Computed values

3C-SiC (space group F-43m) doped with 3.0×10²¹ cm⁻³ Zn occupying 6.25% of the C sites, neutral dopants on a regular lattice, r2SCAN cell of the dopant-free crystal, SOC off by TASK on r2SCAN geometries (remark: not checked against measurements; the valence band edge is ill-defined) → calculated centroid of the majority-spin Zn p-derived in-gap level, measured from the valence band maximum 1.22 eV, calculated majority-spin Zn p gap-level bottom above the VBM 0.80 eV, calculated E_top(Zn p, majority spin, in gap) − E_VBM 1.66 eV, occupation of the in-gap majority-spin Zn p state 100 %, Zn weight of the majority-spin Zn p gap level 29 %
the gas-phase oxidative addition Ru(dmbd)(CO)2 + SiH2Cl2 → Ru(SiH2Cl)(dmbd)Cl(CO)2, dmbd: 2,3-dimethylbutadiene by PBE0-D3(BJ)//ωB97X-D3(BJ) (remark: the same calculation in ωB97M-V missed its lab check on transition metals' reaction enthalpies) → ΔrH(298 K) -65.5 kJ mol⁻¹
Si-site N complexed with H in the vicinity of the Si(001)–Si4O5N2 interface, distance from interface 1 into the Si: 7.3 Å by HSE (remark: one site in one model; not checked against measurements) → binding energy with respect to atomic H (positive = exothermic binding), q = +1 → +1 2.44 eV
substitutional S at the Σ9 (221)[1-10] symmetric tilt grain boundary of fcc Cu, uniaxial tensile strain along the GB normal at 0 K with fixed transverse dimensions, one sulfur atom per 0.39 nm² of GB, bicrystal of 80 sites, 5.1 Å wide at its narrowest, 12 Å between GBs by RPBE (remark: not checked against measurements; less sure, as a step didn't converge; a rearranged structure's, as it gave way in part first, so it may depend much on the loading steps; usually a few % past an instability) → peak normal stress σ_max in an ab initio tensile test 9.2 GPa
breakdown of adsorbed Al(N(CH3)2)2Cl into surface-bound Al(N(CH3)2)Cl and N(CH3)2 fragments on the aluminum-terminated (10-11) face of Ni2Al3 by r2SCAN+rVV10//rev-vdW-DF2 (remark: this method puts whole depositions too far uphill) → ΔrE for separately adsorbed species 0.20 eV
short-circuited stack of SrO-terminated SrRuO3(001) bottom electrode, tetragonal P4mm PbTiO3 (001) film and Pt(001) top electrode, 17 cation planes, TiO2-terminated, cubic perovskite SrRuO3 and fcc Pt electrodes strained to the film, abrupt single-domain model, P down, away from the top interface by PBEsol on r2SCAN+rVV10 geometries (remark: not checked against measurements; carriers spilled into the film in r2SCAN+rVV10, so barriers and fields reflect a pinned band edge, not the interface) → normal component of the electric field within the film (negative if directed against the polarisation) -2.7 MV/cm
amorphous oxide with a metal composition of In:Ga:Zn = 5:1:6, O atom (bonded to 4 Zn; 3.19 Å from the defect) at an O vacancy holding one H (charge -1; as H on metal; the missing O was bonded to 2 In and 2 Zn; nearest metals Zn at 2.0 Å, In at 2.0 Å, Zn at 2.2 Å, In at 2.4 Å and Zn at 3.1 Å) by r²SCAN (remark: such values missed their lab check; a learned potential made the glass; it may ionize in a larger cell; metals trap two of the electrons, and in HSE06 such forms are almost never as stable as charge +1; the sign means little, as η is near 1) → electric quadrupole coupling constant C_Q of the O-17 nucleus 2.16 MHz, electric-field-gradient (EFG) asymmetry η 0.96
reaction Ir(MeCp)(cod)* → Ir(cod)* + (MeCp)* on Ir(211) precovered with 7.7 NH per nm², 1.82 nm² cell, cod: 1,5-cyclooctadiene by r2SCAN+rVV10//rev-vdW-DF2 (remark: the same calculation in rev-vdW-DF2 missed its lab check on clean surfaces' barriers) → activation barrier relative to the adsorbed reactant 0.30 eV